With transition-state theory on rev-vdW-DF2//r²SCAN+rVV10, we obtain for the reaction Si2Cl6 → SiCl3* + SiCl3* at a full inhibitor layer of butanethiol (bound by BuSH → C4H9S* + ½ H2; 5.6 per nm²), less one molecule per cell, on pristine (100) surface of TiN (A = 1.78 nm², P = 10 Pa) (remark: not checked against measurements; from a constrained structure, not a true saddle; the final products' energy is unknown; the reference layer relaxed to a lower form; with estimated vibrations) a log10 of the net rate per site in s⁻¹, ignoring competing reactions (250 °C) of -31.4, a log10 of the net rate per site in s⁻¹, ignoring competing reactions (400 °C) of -24.7 and a log10 of the net rate per site in s⁻¹, ignoring competing reactions (550 °C) of -20.4.
Calculations on the reaction MoF5* + H2 → MoHF4* + HF on amorphous WO3 with 4.1 OH per nm² (a model of tungsten's native oxide), carrying the product of MoF6 → MoF5* + F* (A = 1.46 nm², P = 10 Pa) with transition-state theory on HSE06-D3(BJ)//r²SCAN+rVV10 (remark: not checked against measurements; a higher saddle may lie on the way; an unconfirmed saddle; one patch of a glass that a learned potential made; the precursor's own reaction is doubtful) yield a log10 of the net rate per site in s⁻¹, ignoring competing reactions (150 °C) of -15.8, a log10 of the net rate per site in s⁻¹, ignoring competing reactions (250 °C) of -12.4, a log10 of the net rate per site in s⁻¹, ignoring competing reactions (350 °C) of -10.0 and a log10 of the net rate per site in s⁻¹, ignoring competing reactions (450 °C) of -8.3.
With transition-state theory on ωB97M-V//r²SCAN+rVV10, we obtain for the reaction Ru(C5H5)(CO)2* + H2 → RuH(C5H5)(CO)2* + H* (with that H on an atom that held the fragment) on amorphous TiO2 at an OH density of 4.1 nm⁻², with the O-Ru(C5H5)(CO)2* product of RuCpEt(CO)2 + O-H* → O-Ru(C5H5)(CO)2* + C2H6 (A = 1.46 nm², P = 10 Pa) (remark: not checked against measurements; a by-product's leaving isn't counted; a product has no bond to the surface, and might desorb; one patch of a glass that a learned potential made; other bonds change too; the product can fall back, so it assumes a further step that takes 1 s) a log10 of the net rate per site in s⁻¹, ignoring competing reactions (150 °C) of -10.8, a log10 of the net rate per site in s⁻¹, ignoring competing reactions (250 °C) of -8.0, a log10 of the net rate per site in s⁻¹, ignoring competing reactions (350 °C) of -6.3 and a log10 of the net rate per site in s⁻¹, ignoring competing reactions (450 °C) of -6.2.
With transition-state theory on optB88-vdW//r²SCAN+rVV10, we obtain for the reaction O-[C5H10F3Si]* + Ru(EtCp)2 → O-Ru(EtCp)* + [C5H10F3Si]EtCp (Ru(EtCp)2 = bis(ethylcyclopentadienyl)ruthenium) at a full inhibitor layer of (dimethylamino)dimethyl(3,3,3-trifluoropropyl)silane (bound by SiMe2(C2H4CF3)(NMe2) + H* → SiC5H10F3* + C2H7N; 2.1 per nm²) on amorphous SiO2 with 4.1 OH per nm² (1.45 nm² cell, gas at 10 Pa) (remark: not checked against measurements; a higher saddle may lie on the way; one patch of a glass that a learned potential made; the slab has a lower form; with estimated vibrations) a log10 of the net rate per site in s⁻¹, ignoring competing reactions (150 °C) of -39.1, a log10 of the net rate per site in s⁻¹, ignoring competing reactions (250 °C) of -30.8 and a log10 of the net rate per site in s⁻¹, ignoring competing reactions (350 °C) of -25.2.
With transition-state theory on rev-vdW-DF2//r²SCAN+rVV10, we obtain for the reaction CoCp2 → C10H9Co* + H* (by C-H scission; CoCp2 = bis(cyclopentadienyl)cobalt) at a full inhibitor layer of acetylacetone (enol) (bound by Hacac → C5H7O2* + ½ H2; 2.5 per nm²), less one molecule per cell, on bare ruthenium(0001) (A = 1.57 nm², P = 10 Pa) (remark: not checked against measurements; assumes that the H is carried off; with estimated vibrations) a log10 of the net rate per site in s⁻¹, ignoring competing reactions (150 °C) of 4.3, a log10 of the net rate per site in s⁻¹, ignoring competing reactions (250 °C) of 4.2 and a log10 of the net rate per site in s⁻¹, ignoring competing reactions (350 °C) of 4.2.
With transition-state theory on rev-vdW-DF2//r²SCAN+rVV10, we obtain for the reaction HfCl4 → HfCl3* + Cl* at a full inhibitor layer of aniline (bound by aniline → C6H6N* + ½ H2; 3.9 per nm²), less one molecule per cell, on Mo(110)-(2×1)-O (0.5 ML, threefold hollow sites) (A = 1.82 nm², P = 10 Pa) (remark: not checked against measurements; from a constrained structure, not a true saddle; the product can fall back, so it assumes a further step that takes 1 s; the top may be a constrained point on the way into the layer; with estimated vibrations) a log10 of the net rate per site in s⁻¹, ignoring competing reactions (150 °C) of -4.1, a log10 of the net rate per site in s⁻¹, ignoring competing reactions (250 °C) of -5.9 and a log10 of the net rate per site in s⁻¹, ignoring competing reactions (350 °C) of -7.1.
Calculations on the reaction [C8H18O3P]* + Mo(CO)6 → [C8H18O3P]Mo(CO)5* + CO at a full inhibitor layer of octylphosphonic acid (bound by OctPO3H2 + NH2* → PC8H18O3* + NH3; 4.3 per nm²) on non-crystalline Si3N4 with 4.3 surface NH2 and 4.3 surface NH per square nanometer (A = 1.16 nm², P = 10 Pa) with transition-state theory on r²SCAN+rVV10 (remark: not checked against measurements; from a constrained structure, not a true saddle; its edge-sharing tetrahedra may be unusually reactive; one patch of a glass that a learned potential made; the final products' energy is unknown; the slab has a lower form; with estimated vibrations) yield a log10 of the net rate per site in s⁻¹, ignoring competing reactions (150 °C) of -47.8, a log10 of the net rate per site in s⁻¹, ignoring competing reactions (250 °C) of -38.8 and a log10 of the net rate per site in s⁻¹, ignoring competing reactions (350 °C) of -32.6.
Calculations on the reaction O-[C4H12NSi]* + Ru(EtCp)2 → O-Ru(EtCp)* + [C4H12NSi]EtCp (Ru(EtCp)2 = bis(ethylcyclopentadienyl)ruthenium) at a full inhibitor layer of bis(dimethylamino)dimethylsilane (bound by SiMe2(NMe2)2 + H* → SiC4H12N* + C2H7N; 2.0 per nm²), less one molecule per cell, on Mo native oxide, modeled as a-MoO3 with 4.1 OH/nm² (A = 1.46 nm², P = 10 Pa) with transition-state theory on rev-vdW-DF2//r²SCAN+rVV10 (remark: not checked against measurements; from a constrained structure, not a true saddle; its electronic state is in doubt; one patch of a glass that a learned potential made; the adsorbed precursor is ionized, so this holds only at about one per cell; with estimated vibrations) yield a log10 of the net rate per site in s⁻¹, ignoring competing reactions (150 °C) of -31.7, a log10 of the net rate per site in s⁻¹, ignoring competing reactions (250 °C) of -25.8 and a log10 of the net rate per site in s⁻¹, ignoring competing reactions (350 °C) of -21.8.
With transition-state theory on rev-vdW-DF2//r²SCAN+rVV10, we obtain for the reaction Si-H* + GeCl4 → Si-Cl* + GeHCl3 on 2×1 reconstruction of the Si0.5Ge0.5 (100) surface terminated with one hydrogen per dimerized atom (A = 1.22 nm², P = 10 Pa) (remark: this method missed its lab check on sticking probabilities; one random arrangement of the alloy; with estimated vibrations) a log10 of the net rate per site in s⁻¹, ignoring competing reactions (150 °C) of -9.9, a log10 of the net rate per site in s⁻¹, ignoring competing reactions (250 °C) of -7.9, a log10 of the net rate per site in s⁻¹, ignoring competing reactions (350 °C) of -6.5 and a log10 of the net rate per site in s⁻¹, ignoring competing reactions (450 °C) of -5.5.
With transition-state theory on r²SCAN+rVV10, we obtain for the reaction O-[C3H9Si]* + MoO2(acac)2 → O-MoO(acac)2(O[C3H9Si])* (MoO2(acac)2 = bis(acetylacetonato)dioxomolybdenum) at a full inhibitor layer of (dimethylamino)trimethylsilane (bound by SiMe3(NMe2) + H* → SiC3H9* + C2H7N; 2.7 per nm²), less one molecule per cell, on amorphous Al2O3 with 7.2 OH per nm² (1.11 nm² cell, gas at 10 Pa) (remark: not checked against measurements; an unconfirmed saddle; crowded by its periodic images; one patch of a glass that a learned potential made; the slab has a lower form; with estimated vibrations) a log10 of the net rate per site in s⁻¹, ignoring competing reactions (150 °C) of -17.6, a log10 of the net rate per site in s⁻¹, ignoring competing reactions (250 °C) of -13.8 and a log10 of the net rate per site in s⁻¹, ignoring competing reactions (350 °C) of -12.1.
With transition-state theory on optB88-vdW//r²SCAN+rVV10, we obtain for the reaction C6H5FN* + H* → FC6H4NH2 at a full inhibitor layer of FC6H4NH2 (bound by FC6H4NH2 + OH* → C6H5NF* + H2O; 3.3 per nm²) on amorphous HfO2 with 6.7 OH per 100 Å² of surface (cell footprint 1.19 nm²) (remark: r2SCAN+rVV10 missed its lab check on layers' densities and losses; one patch of a glass that a learned potential made; with estimated vibrations) a log10 of the net rate per site in s⁻¹, ignoring competing reactions (150 °C) of 0.2, a log10 of the net rate per site in s⁻¹, ignoring competing reactions (250 °C) of 3.4, a log10 of the net rate per site in s⁻¹, ignoring competing reactions (350 °C) of 5.3 and a log10 of the net rate per site in s⁻¹, ignoring competing reactions (450 °C) of 6.5.
With transition-state theory on r²SCAN+rVV10, we obtain for the reaction AlHMe2 → AlHMe* + Me* (AlHMe2 = hydridodimethylaluminium) at a full inhibitor layer of butanethiol (bound by BuSH → C4H9S* + ½ H2; 6.1 per nm²) on bare copper(111) (A = 1.48 nm², P = 10 Pa) (remark: not checked against measurements; from a constrained structure, not a true saddle; the inhibitors move aside, over an unknown barrier; the product can fall back, so it assumes a further step that takes 1 s; the top may be a constrained point on the way into the layer; with estimated vibrations) a log10 of the net rate per site in s⁻¹, ignoring competing reactions (150 °C) of -21.1, a log10 of the net rate per site in s⁻¹, ignoring competing reactions (250 °C) of -19.4 and a log10 of the net rate per site in s⁻¹, ignoring competing reactions (350 °C) of -18.2.
With transition-state theory on r²SCAN+rVV10, we obtain for the reaction C2H5O* + H2O → EtOH + OH* at a full inhibitor layer of ethanol (bound by EtOH → C2H5O* + ½ H2; 5.4 per nm²) on bare cobalt(0001) (A = 1.47 nm², P = 10 Pa) (remark: this method missed its lab check on layers' densities and losses; includes a rearrangement of the surface; the loss may only thin the layer; the top comes before the co-reactant splits) a log10 of the net rate per site in s⁻¹, ignoring competing reactions (150 °C) of -2.3, a log10 of the net rate per site in s⁻¹, ignoring competing reactions (250 °C) of -1.8, a log10 of the net rate per site in s⁻¹, ignoring competing reactions (350 °C) of -1.4 and a log10 of the net rate per site in s⁻¹, ignoring competing reactions (450 °C) of -1.1.
With transition-state theory on rev-vdW-DF2//r²SCAN+rVV10, we obtain for the reaction Si-H* + Ru(dmbd)(CO)3 → Si-Ru(CO)3(dmbd·H)* (Ru(dmbd)(CO)3 = tricarbonyl(2,3-dimethylbutadiene)ruthenium) on Si(100)-2×1 fully covered by H–Si–Si–OH dimers with the same orientation along the row (A = 1.18 nm², P = 10 Pa) (remark: this method missed its lab check on sticking probabilities; the product can fall back, so it assumes a further step that takes 1 s; the saddle may be that of another motion; with estimated vibrations) a log10 of the net rate per site in s⁻¹, ignoring competing reactions (150 °C) of -13.3, a log10 of the net rate per site in s⁻¹, ignoring competing reactions (250 °C) of -13.6, a log10 of the net rate per site in s⁻¹, ignoring competing reactions (350 °C) of -13.9 and a log10 of the net rate per site in s⁻¹, ignoring competing reactions (450 °C) of -14.1.
With transition-state theory on rev-vdW-DF2//r²SCAN+rVV10, we obtain for the reaction MoOCl4 → MoOCl3* + Cl* at a full inhibitor layer of butanethiol (bound by BuSH → C4H9S* + ½ H2; 6.1 per nm²) on bare tungsten(110) (A = 1.48 nm², P = 10 Pa) (remark: not checked against measurements; each molecule is taken to wait as the bound ion; from a constrained structure, not a true saddle; the adsorbed precursor is ionized, so this holds only at about one per cell; the inhibitors move aside, over an unknown barrier; the product can fall back, so it assumes a further step that takes 1 s; the top may be a constrained point on the way into the layer; with estimated vibrations) a log10 of the net rate per site in s⁻¹, ignoring competing reactions (250 °C) of -14.8, a log10 of the net rate per site in s⁻¹, ignoring competing reactions (400 °C) of -11.5 and a log10 of the net rate per site in s⁻¹, ignoring competing reactions (550 °C) of -11.8.
Calculations on the reaction Si-H* + MoF6 → Si-MoF5* + HF on 4H-SiC(0001) slab with every top-layer silicon atom terminated by one hydrogen atom (A = 0.98 nm², P = 10 Pa) with transition-state theory on HSE06-D3(BJ)//r²SCAN+rVV10 (remark: r2SCAN+rVV10 missed its lab check on sticking probabilities; an electron probably moves on adsorption; its electronic state is in doubt; on the hexagonally stacked one of this polytype's two terraces; with estimated vibrations) yield a log10 of the net rate per site in s⁻¹, ignoring competing reactions (150 °C) of -23.2, a log10 of the net rate per site in s⁻¹, ignoring competing reactions (250 °C) of -18.8, a log10 of the net rate per site in s⁻¹, ignoring competing reactions (350 °C) of -15.7 and a log10 of the net rate per site in s⁻¹, ignoring competing reactions (450 °C) of -13.5.
Calculations on the reaction MoO2Cl2 → MoOCl2* + O* at a full inhibitor layer of butanethiol (bound by BuSH → C4H9S* + ½ H2; 6.5 per nm²), less one molecule per cell, on pristine (110) surface of NiAl (A = 0.92 nm², P = 10 Pa) with transition-state theory on optB88-vdW//r²SCAN+rVV10 (remark: not checked against measurements; from a constrained structure, not a true saddle; the adsorbed precursor is ionized, so this holds only at about one per cell; the inhibitors move aside, over an unknown barrier; the rate leaves out the wait in a deeper state, so may be far too fast; the reference layer relaxed to a lower form; the top may be a constrained point on the way into the layer; with estimated vibrations) yield a log10 of the net rate per site in s⁻¹, ignoring competing reactions (250 °C) of -0.7, a log10 of the net rate per site in s⁻¹, ignoring competing reactions (400 °C) of -0.7 and a log10 of the net rate per site in s⁻¹, ignoring competing reactions (550 °C) of -0.6.
With transition-state theory on r²SCAN+rVV10, we obtain for the reaction [C6H5N]H* + Ru(EtCp)2 → [C6H5N]Ru(EtCp)* + EtCpH (Ru(EtCp)2 = bis(ethylcyclopentadienyl)ruthenium) at a full inhibitor layer of aniline (bound by aniline + OH* → C6H6N* + H2O; 4.3 per nm²) on amorphous InGaZnO4 with 6.9 OH per 100 Å² of surface (A = 1.16 nm², P = 10 Pa) (remark: not checked against measurements; from a constrained structure, not a true saddle; its electronic state is in doubt; one patch of a glass that a learned potential made; the final products' energy is unknown; the slab has a lower form; with estimated vibrations) a log10 of the net rate per site in s⁻¹, ignoring competing reactions (150 °C) of -68.9, a log10 of the net rate per site in s⁻¹, ignoring competing reactions (250 °C) of -56.0 and a log10 of the net rate per site in s⁻¹, ignoring competing reactions (350 °C) of -47.2.
Calculations on the reaction MoO2Cl2 → MoO2Cl* + Cl* at a full inhibitor layer of butylphosphonic acid (bound by BuPO3H2 → PC4H10O3* + ½ H2; 4.8 per nm²), less one molecule per cell, on bare platinum(111) (A = 1.67 nm², P = 10 Pa) with transition-state theory on optB88-vdW//r²SCAN+rVV10 (remark: not checked against measurements; an unconfirmed saddle; the product can fall back, so it assumes a further step that takes 1 s; the reference layer relaxed to a lower form; with estimated vibrations) yield a log10 of the net rate per site in s⁻¹, ignoring competing reactions (250 °C) of -5.5, a log10 of the net rate per site in s⁻¹, ignoring competing reactions (400 °C) of -4.5 and a log10 of the net rate per site in s⁻¹, ignoring competing reactions (550 °C) of -5.8.
Calculations on the reaction Hf(NMe2)4 → Hf(NMe2)3* + NMe2* (Hf(NMe2)4 = tetrakis(dimethylamido)hafnium) at a full inhibitor layer of butanethiol (bound by BuSH → C4H9S* + H*; 3.6 per nm²), less one molecule per cell, on clean CoSi2(111) terminated by a Si-Co-Si trilayer (A = 1.10 nm², P = 10 Pa) with transition-state theory on rev-vdW-DF2//r²SCAN+rVV10 (remark: not checked against measurements; an unconfirmed saddle; the product can fall back, so it assumes a further step that takes 1 s; with estimated vibrations) yield a log10 of the net rate per site in s⁻¹, ignoring competing reactions (150 °C) of -29.1, a log10 of the net rate per site in s⁻¹, ignoring competing reactions (250 °C) of -27.6 and a log10 of the net rate per site in s⁻¹, ignoring competing reactions (350 °C) of -26.5.
With transition-state theory on r²SCAN+rVV10, we obtain for the reaction SiC5H14N* → SiC4H12N* + CH* + H* at a full inhibitor layer of (dimethylamino)trimethylsilane (bound by SiMe3(NMe2) → SiC5H14N* + ½ H2; 1.9 per nm²) on bare iridium(111) (cell footprint 1.59 nm²) (remark: this method missed its lab check on layers' densities and losses; faster ways of decomposing weren't searched; other bonds change too; the product can fall back, so it assumes a further step that takes 1 s; the products may lie far above their lowest places; with estimated vibrations) a log10 of the net rate per site in s⁻¹, ignoring competing reactions (150 °C) of 8.3, a log10 of the net rate per site in s⁻¹, ignoring competing reactions (250 °C) of 9.2, a log10 of the net rate per site in s⁻¹, ignoring competing reactions (350 °C) of 9.5 and a log10 of the net rate per site in s⁻¹, ignoring competing reactions (450 °C) of 8.4.
Calculations on the reaction MoO2(acac)* + H2 → MoHO(OH)(acac)* on Cu2O(100) with 5.6 bridging OH per nm² (a model of copper's native oxide), carrying the product of O-H* + MoO2(acac)2 → O-MoO2(acac)* + Hacac (A = 1.43 nm², P = 10 Pa) with transition-state theory on HSE06-D3(BJ)//r²SCAN+rVV10 (remark: not checked against measurements; the precursor's own reaction is doubtful; the product can fall back, so it assumes a further step that takes 1 s; with estimated vibrations) yield a log10 of the net rate per site in s⁻¹, ignoring competing reactions (150 °C) of -15.2, a log10 of the net rate per site in s⁻¹, ignoring competing reactions (250 °C) of -14.4, a log10 of the net rate per site in s⁻¹, ignoring competing reactions (350 °C) of -13.9 and a log10 of the net rate per site in s⁻¹, ignoring competing reactions (450 °C) of -13.6.
With transition-state theory on rev-vdW-DF2//r²SCAN+rVV10, we obtain for the reaction MoO2Cl2 → MoOCl2* + O* at a full inhibitor layer of aniline (bound by aniline → C6H6N* + H*; 2.7 per nm²), less one molecule per cell, on clean NiSi(010) (Pnma setting, b the shortest axis) (A = 1.13 nm², P = 10 Pa) (remark: not checked against measurements; the product can fall back, so it assumes a further step that takes 1 s; the slab has a lower form; with estimated vibrations) a log10 of the net rate per site in s⁻¹, ignoring competing reactions (250 °C) of -4.6, a log10 of the net rate per site in s⁻¹, ignoring competing reactions (400 °C) of -3.6 and a log10 of the net rate per site in s⁻¹, ignoring competing reactions (550 °C) of -3.4.
With transition-state theory on rev-vdW-DF2//r²SCAN+rVV10, we obtain for the reaction C4H12NOSi* + H2 → C4H13NOSi + H* at a full inhibitor layer of bis(dimethylamino)dimethylsilane (bound by SiMe2(NMe2)2 + H* → SiC4H12N* + C2H7N; 2.8 per nm²) on Co native oxide surface model: wurtzite CoO(0001), 5.7 OH/nm², all bridging (A = 1.40 nm², P = 10 Pa) (remark: r2SCAN+rVV10 missed its lab check on layers' densities and losses; this method nearly closes the oxide's gap) a log10 of the net rate per site in s⁻¹, ignoring competing reactions (150 °C) of -4.0, a log10 of the net rate per site in s⁻¹, ignoring competing reactions (250 °C) of -2.7, a log10 of the net rate per site in s⁻¹, ignoring competing reactions (350 °C) of -1.8 and a log10 of the net rate per site in s⁻¹, ignoring competing reactions (450 °C) of -1.1.